LDA predicts that barium carbonate [C2/m] has a shortest interatomic distance involving Ba of 2.592 Å.